First-principles data

| Formula | System | Method | Remark | Quadrupole coupling C_Q of ¹⁷O [MHz] |
|---|---|---|---|---|
| low-density a-InGaZnO4 (ρ = 4.75 g/cm³) | O atom (bonded to 1 In, 1 Ga and 1 Zn; 3.66 Å from the defect) at interstitial H (charge -1; as a hydroxyl; nearest metals Ga at 2.3 Å, Zn at 2.4 Å, In at 2.6 Å, Zn at 2.9 Å and In at 3.0 Å) | LAK on r2SCAN geometries | such values missed their lab check; a learned potential made the glass; metals trap two of the electrons, and in HSE06 such forms are almost never as stable as charge +1 | 2.86 |